Calculated properties

## Ca2Fe2P2CN (space group Imma)
HSE06 results
energy of formation: -0.49 eV/atom

## Ga5NPAs3 (space group Cm)
HSE06 results
energy of formation: -0.35 eV/atom

## tetragonal HgCd4Se5 (space group I-4m2)
PET-OMat-S (machine-learned potential) results
energy of formation: -0.54 eV/atom

## tetragonal In2GeS (space group I-42d)
HSE06 results
energy of formation: -0.28 eV/atom

## rhombohedral AuLaSTe (space group R-3m), two-dimensional crystal, thickness 1 layer
r2SCAN+D3(BJ) results
energy of formation: -1.38 eV/atom

## Mg4Sn3 (space group Immm)
r2SCAN+D3(BJ) results
remark: doubtful: it includes the strain energy of another functional's geometry
energy of formation: -0.10 eV/atom

## orthorhombic BiZr4Y4Sb3 (space group Amm2)
PET-OMat-S (machine-learned potential) results
energy of formation: -0.76 eV/atom

## orthorhombic Pd2GdSi (space group Pnma)
HSE06 results
remark: doubtful: it includes the strain energy of another functional's geometry
energy of formation: -1.08 eV/atom

## Ag3Zn4Al4 (space group P-1)
vdW-DF-cx results
remark: doubtful: it includes the strain energy of another functional's geometry
energy of formation: -0.01 eV/atom

## tetragonal Co5GeSi4 (space group P4/m)
PBEsol results
energy of formation: -0.43 eV/atom

## cubic SrGeF6 (space group Fm-3m)
r2SCAN results
energy of formation: -3.30 eV/atom

## orthorhombic Zn3Pt3PdMn (space group Pmmm)
r2SCAN results
energy of formation: -0.64 eV/atom